First-principles data

Formula; Symmetry; Case; Method; Result
Np2BrCl5; Pm; 237Np Mössbauer spectrum; r2SCAN; ⟨δ⟩ relative to NpAl₂ 34 mm/s
C₈H₁₁NO₃S₂; No. 2; -; r²SCAN+rVV10; "modulus of rigidity 6.2 GPa; E 15.7 GPa; Poisson ratio (ν) 0.27; volumetric mass density 1.55 g/cm3; inverse volume compressibility 11.2 GPa; Ranganathan–Ostoja-Starzewski anisotropy index 2.2"